PBEsol run on A15 Nb3Pt in Pm-3n, neutral Pt-on-Nb antisite, 32-atom cell finished: density of electronic states g(E) within roughly 0.4 eV on either side of the Fermi level = 0.982 states/eV per atom
PBE run on orthorhombic Co2C, carbon-site nitrogen, under +3.6% of biaxial strain in the (001) plane, 12.5% N (remark: doubtful) finished: density of electronic states g(E) within roughly 0.4 eV on either side of the Fermi level = 1.023 states/eV per atom, spin polarization near the Fermi level = -11.45 %
PBEsol run on LaCo2C2 in I4/mmm, neutral C vacancy, 25-atom cell finished: density of electronic states g(E) within roughly 0.4 eV on either side of the Fermi level = 0.478 states/eV per atom
PBE run on TiAgZn3P4 in P-43m, #215, phosphorus-site tellurium, 1 in 16 (remark: doubtful) finished: density of electronic states g(E) within roughly 0.4 eV on either side of the Fermi level = 0.322 states/eV per atom
r2SCAN run on TiTaMo2Si8 in C222, #21 finished: density of electronic states g(E) within roughly 0.4 eV on either side of the Fermi level = 0.339 states/eV per atom
PBEsol run on TiN, titanium-site zirconium, 6.25% Zr finished: density of electronic states g(E) within roughly 0.4 eV on either side of the Fermi level = 0.389 states/eV per atom
PBE+D3 run on ordered SnS0.5SeTe0.5 in P3m1, #156, tellurium-site arsenic, under -1% of biaxial strain in the (0001) plane (on the ordered crystal's own axes), 1 in 4 finished: density of electronic states g(E) within roughly 0.4 eV on either side of the Fermi level = 0.244 states/eV per atom
optB86b-vdW run on HfZr3CN3 in Amm2, #38 finished: density of electronic states g(E) within roughly 0.4 eV on either side of the Fermi level = 0.277 states/eV per atom
LDA run on ordered Hf0.5Zr0.5NbO4 in Pm, #6, neutral oxygen-site vacancy (next to 3 Nb and 1 Zr), 24-atom cell finished: density of electronic states g(E) within roughly 0.4 eV on either side of the Fermi level = 0.398 states/eV per atom
r2SCAN+SOC run on YRh2 in Fd-3m, #227, yttrium-site lanthanum, 25% La finished: density of electronic states g(E) within roughly 0.4 eV on either side of the Fermi level = 0.656 states/eV per atom
PBE run on Ni2Ge in Pnma, #62, germanium-site silicon, 25% Si finished: density of electronic states g(E) within roughly 0.4 eV on either side of the Fermi level = 0.467 states/eV per atom
PBE run on Ge3Si2C in P3m1 finished: density of electronic states g(E) within roughly 0.4 eV on either side of the Fermi level = 0.088 states/eV per atom
PBE+D3(BJ) run on ordered Hf0.5Ti0.5Se2 in P-3m1, #164, neutral hafnium interstitial, 24-atom cell finished: density of electronic states g(E) within roughly 0.4 eV on either side of the Fermi level = 0.419 states/eV per atom
r2SCAN run on TiZrCN in P4/mmm, neutral Ti vacancy, 32-atom cell finished: density of electronic states g(E) within roughly 0.4 eV on either side of the Fermi level = 0.222 states/eV per atom
PBE+D3(BJ) run on SnMoSe2S2 in Pm, #6 finished: density of electronic states g(E) within roughly 0.4 eV on either side of the Fermi level = 0.310 states/eV per atom
revPBE+D3(BJ) run on SrGa2 in P6/mmm, #191, strontium-site lanthanum, 1 in 8 finished: density of electronic states g(E) within roughly 0.4 eV on either side of the Fermi level = 0.448 states/eV per atom
SCAN run on NbAl12 in Im-3, #204 finished: density of electronic states g(E) within roughly 0.4 eV on either side of the Fermi level = 0.445 states/eV per atom
PBEsol run on ordered Sn0.3Si0.7 in R3m, #160, silicon-site arsenic (site 7 of 7), 14.3% As finished: density of electronic states g(E) within roughly 0.4 eV on either side of the Fermi level = 0.151 states/eV per atom
PBE+D3 run on Pb4C3Ge in P-4m2, #115, carbon-site boron (site 1 of 2), 8.33% B (remark: doubtful: the average over energy may be far from the value at the Fermi level itself, and can even change the other way) finished: density of electronic states g(E) within roughly 0.4 eV on either side of the Fermi level = 0.160 states/eV per atom
PBEsol run on ordered Si0.5Ge0.25Sn0.25 in P3m1, #156, neutral hydrogen at an interstitial site, 32-atom cell finished: density of electronic states g(E) within roughly 0.4 eV on either side of the Fermi level = 0.137 states/eV per atom
PBE run on Mg2AgCuSb2 in R3m, #160 finished: density of electronic states g(E) within roughly 0.4 eV on either side of the Fermi level = 0.168 states/eV per atom
r2SCAN+D3(BJ)-ATM run on Y2BiO2 in I4/mmm, #139, neutral yttrium interstitial, 25-atom cell finished: density of electronic states g(E) within roughly 0.4 eV on either side of the Fermi level = 0.165 states/eV per atom
PBE run on CoNiSi4 in P4/mmm, #123, nickel-site copper, 1 in 4 finished: density of electronic states g(E) within roughly 0.4 eV on either side of the Fermi level = 0.197 states/eV per atom
LDA run on CsAg4Se3 in P4/mmm finished: density of electronic states g(E) within roughly 0.4 eV on either side of the Fermi level = 0.380 states/eV per atom